Calculated properties

r²SCAN+rVV10 gives a near-interface O dangling bond back-bonded to two Hf for amorphous HfO2 on monolayer WS2 (1.2 angstroms inside the HfO2 (amorphous) from interface 1) (remark: one site in one model; shallow levels aren't counted) a charge state of lowest formation energy for EF from Ev to Ec of monolayer WS2 of -1 e.